Simulation summary

copper(I) perrhenate(112) surface (space group No. 82) | r2SCAN+U | specific surface energy 0.16 J m-2
Na2PdH4 (space group P4/mmm) | r2SCAN meta-GGA | atomic volume 12.7 Å^3/atom
B2C2MoNb2 (space group No. 166) | rev-vdW-DF2 | mass density 7.68 g/cm³ | ΔE vs. competing phases 151 meV per atom | DOS at E_F 0.57 per eV per atom
NaSbSe2 (space group No. 166) | r2SCAN meta-GGA | static dielectric constant ε_0 120.4
BO4V (space group No. 4) | r2SCAN meta-GGA | mass density 2.51 g/cm³ | cohesive energy E_c 6.16 eV per atom
Cu12O16Si5 (space group No. 197) | r2SCAN with independent particles and HSE06's gap, where absorption reaches 1 per μm (remark: by direct transitions alone, 0.96 eV above the indirect gap) | photon energy at which the absorption coefficient reaches 1 μm⁻¹ 4.11 eV
CaF2-type nickel disilicide, spin-orbit: if heavy | linear response in r2SCAN | EPC constant λ 0.27
Cu3ScTe4Zn (space group No. 215) | r2SCAN meta-GGA | shear elastic modulus 25 GPa | E 65 GPa
K11In(PO4)4 (space group P1) | r2SCAN+rVV10 | bulk modulus K 40 GPa
LiGaAlAsTe2 (space group Cmc21) | r2SCAN+rVV10 | formation energy per atom -0.66 eV per atom
Ge5Li3Mn5Ni5 (space group No. 5) | r2SCAN meta-GGA | atomic volume 13.0 Å^3/atom
H6MgZr2 (space group No. 164) | DFT (PBEsol) | electrical resistivity due to phonon scattering at 300 K along the least resistive direction 19.13 μΩ cm | resistivity anisotropy ρ_max/ρ_min 437.87 | Ziman resistivity ρ_e-ph at T = 77 K 4.49 μΩ cm | temperature coefficient of the phonon-limited resistivity at 300 K 0.389 % per K | τ_Drude(300 K) 22.3 fs | PBEsol plasma energy 2.76 eV